With DFT (LDA), we obtain for TaMnNiRh5 (space group Pmmm, no. 47) (remark: doubtful: it includes the strain energy of another functional's geometry) a formation energy referenced to the P4/mmm phases of TaMnRh6 and TaMnNi6 of 11.07 meV/atom.